DFT results

crystal	functional	remark	energy of adsorption from the free atom (negative for stable adsorption) [eV]
individual Ru ad-atom on Ru(0001) whose topmost layer has one in four atoms replaced by Ge	RPBE	the same calculation in r2SCAN+rVV10 missed its lab check on metal adatoms; the added element's arrangement is assumed	-4.425
Ti adatom on Cu(111)	r²SCAN+rVV10	this method missed its lab check on metal adatoms	-3.407